Calculated properties

Crystal	Symmetry	Functional	Result
MoY₂O₆	C2/c, #15	r2SCAN meta-GGA	nearest neighbours (Mo–O) 1.79 Å; nearest neighbours (Y–O) 2.17 Å
double perovskite RhMgLa₂O₆	-	r2SCAN meta-GGA	nearest neighbours (Rh–O) 1.98 Å; nearest neighbours (Mg–O) 2.04 Å; nearest neighbours (La–O) 2.41 Å
Sr6BiFe(BO3)6	R-3	r²SCAN+U	nearest neighbours (B–O) 1.36 Å; nearest neighbours (Fe–O) 2.03 Å; nearest neighbours (Bi–O) 2.36 Å; nearest neighbours (Sr–O) 2.52 Å
silver indium diphosphate	P2₁/c, #14	r2SCAN meta-GGA	nearest neighbours (P–O) 1.50 Å; nearest neighbours (In–O) 2.09 Å; nearest neighbours (Ag–O) 2.36 Å
anticotunnite magnesium silicide	-	r2SCAN meta-GGA	nearest neighbours (Mg–Si) 2.64 Å
RbC4O3SF9	P21/c	r²SCAN+rVV10	nearest neighbours (C–F) 1.33 Å; nearest neighbours (O–S) 1.45 Å; nearest neighbours (Rb–O) 2.84 Å
Ti₆C₅	C2/m, #12	r2SCAN meta-GGA	nearest neighbours (Ti–C) 2.06 Å
dimolybdenum nitride	Pmmn, #59	r2SCAN meta-GGA	nearest neighbours (Mo–N) 2.11 Å
UTl₂O₂F₄	C2/m, #12	r²SCAN+rVV10	nearest neighbours (U–O) 1.82 Å; nearest neighbours (U–F) 2.20 Å; nearest neighbours (Tl–F) 2.70 Å
AgIn3P2Se2	P-4m2	r²SCAN+rVV10	nearest neighbours (In–P) 2.55 Å; nearest neighbours (In–Se) 2.61 Å; nearest neighbours (Ag–Se) 2.63 Å
ordered MnI₀.₅Br₁.₅	P3̄m1, #164	r²SCAN+U+rVV10	nearest neighbours (Mn–Br) 2.71 Å; nearest neighbours (Mn–I) 2.87 Å
ScAgP₂S₆	P3̄1c, #163	r²SCAN+rVV10	nearest neighbours (P–S) 2.03 Å; nearest neighbours (Sc–S) 2.60 Å; nearest neighbours (Ag–S) 2.78 Å
Ru₃CeB₂	P6/mmm, #191	r2SCAN meta-GGA	nearest neighbours (Ru–B) 2.19 Å; nearest neighbours (Ce–Ce) 2.99 Å
SrCa2O3	P-3m1	r2SCAN meta-GGA	nearest neighbours (Ca–O) 2.43 Å; nearest neighbours (Sr–O) 2.53 Å
C₁₂H₉Ag₃As₂N₂O₁₂	P1̄, #2	r²SCAN+rVV10	nearest neighbours (O–H) 0.99 Å; nearest neighbours (C–H) 1.08 Å; nearest neighbours (O–N) 1.22 Å; nearest neighbours (C–O) 1.33 Å; nearest neighbours (C–C) 1.38 Å; nearest neighbours (As–O) 1.67 Å
Tb2Co3Si5	C2/c	r2SCAN meta-GGA	nearest neighbours (Co–Si) 2.25 Å; nearest neighbours (Tb–Si) 2.85 Å
Hf₅S₈	R3̄m, #166	r2SCAN meta-GGA	nearest neighbours (Hf–S) 2.53 Å
Ti₆SiN₄	Cmcm, #63	r2SCAN meta-GGA	nearest neighbours (Ti–N) 2.01 Å; nearest neighbours (Ti–Si) 2.48 Å
InRhCa₂	Cm, #8	r²SCAN+rVV10	nearest neighbours (Rh–In) 2.70 Å; nearest neighbours (Ca–Rh) 2.87 Å
LaAsS	Pnma	r2SCAN meta-GGA	nearest neighbours (As–As) 2.56 Å; nearest neighbours (La–S) 2.93 Å
PbSbS₂Cl	P2₁/m, #11	r²SCAN+rVV10	nearest neighbours (Sb–S) 2.40 Å; nearest neighbours (Pb–Cl) 2.82 Å
Au₄La₃Ge₄	Immm, #71	r2SCAN meta-GGA	nearest neighbours (Ge–Ge) 2.55 Å; nearest neighbours (Au–Ge) 2.61 Å; nearest neighbours (La–Au) 3.19 Å; nearest neighbours (La–Ge) 3.20 Å
Y3MoO6	R-3	r²SCAN+U	nearest neighbours (Mo–O) 2.13 Å; nearest neighbours (Y–O) 2.22 Å
SnGe7Te8	R3m	r²SCAN+rVV10	nearest neighbours (Ge–Te) 2.81 Å; nearest neighbours (Sn–Te) 2.98 Å
sulvanite copper niobium sulfide	-	r2SCAN meta-GGA	nearest neighbours (Nb–S) 2.31 Å; nearest neighbours (Cu–S) 2.35 Å
CuCoP₂O₈	P2₁/m, #11	r2SCAN meta-GGA	nearest neighbours (P–O) 1.50 Å; nearest neighbours (Cu–O) 1.80 Å; nearest neighbours (Co–O) 1.91 Å
VSrO₃	P2₁/m, #11	r²SCAN+U	nearest neighbours (V–O) 1.74 Å; nearest neighbours (Sr–O) 2.48 Å
GaBiTe	Cm, #8	r²SCAN+rVV10	nearest neighbours (Ga–Te) 2.65 Å; nearest neighbours (Bi–Ga) 2.74 Å
Fe₂Bi₅O₁₂	C2/m, #12	r2SCAN meta-GGA	nearest neighbours (Fe–O) 1.89 Å; nearest neighbours (Bi–O) 2.14 Å
MnBa₂O₃	C2/c, #15	r²SCAN+U	nearest neighbours (Mn–O) 2.02 Å; nearest neighbours (Ba–O) 2.67 Å
AgHI₂	Pccm, #49	r²SCAN+rVV10	nearest neighbours (H–I) 1.93 Å; nearest neighbours (Ag–I) 2.84 Å
CaSn2As2	R-3m	r²SCAN+rVV10	nearest neighbours (Sn–As) 2.77 Å; nearest neighbours (Ca–As) 3.01 Å